Cs3KPb4O6 [R3] / evGW0@PBEsol / computed E_gap: 2.8 eV
ordered RbCl0.2I0.8 [No. 71] / mBJ / computed E_gap: 6.0 eV
RuPt2Al4 [R-3m], +2% uniaxial strain along [0001], other dimensions held / HSE06 / computed E_gap: 0.0 eV
CoNiGeSi3 [No. 160], under uniaxial strain of +0.8% in the [0001] direction / HSE06 / computed E_gap: 0.0 eV